DFT results

## Si (#227), ordered substitutional alloy with C occupying 1/16 of the Si sites, Si$_{15}$C (F$\bar{4}$3m), uncharged cell, pure shear stress on (111) along [11$\bar{2}$], other stresses zero
HSE06 on r²SCAN geometries results
remark: on a coarse k-mesh that may miss the band edges
bandgap between the highest occupied and lowest unoccupied states at the maximum of the r2SCAN stress–strain curve (zero if the guest species contributes free carriers): 0.00 eV

## Ge (#227), strained along the (110) plane normal, no lateral cell relaxation
r2SCAN results
remark: on a coarse k-mesh that may miss the band edges
E$_{g}$ at σ$_{max}$(r2SCAN): 0.00 eV

## Ga$_{2}$O$_{3}$ (#12), mode I cleavage on (100), beta gallium oxide type, a longest, b shortest, beta = 104 deg, two oxygen-terminated faces formed by separating atomic layers originally 1.83 Å apart
r2SCAN results
remark: on a k-mesh that may miss the band edges
calculated band-gap energy at an unrelaxed cleavage opening of 1.05 Å: 2.57 eV
calculated band-gap energy at an unrelaxed cleavage opening of 1.4 Å: 2.52 eV
calculated band-gap energy at an unrelaxed cleavage opening of 1.9 Å: 2.51 eV
calculated band-gap energy at an unrelaxed cleavage opening of 2.6 Å: 2.56 eV
calculated band-gap energy at an unrelaxed cleavage opening of 3.6 Å: 2.62 eV

## GaAs (F-43m), ordered alloy with Al on 1 of 4 Ga sites, neutral Ga3AlAs4 cell of symmetry P-43m, in tension along [111], other stresses relaxed
HSE06 on r²SCAN geometries results
remark: on a coarse k-mesh that may miss the band edges
bandgap between the highest occupied and lowest unoccupied states at the maximum of the r2SCAN stress–strain curve (zero if the guest species contributes free carriers): 0.33 eV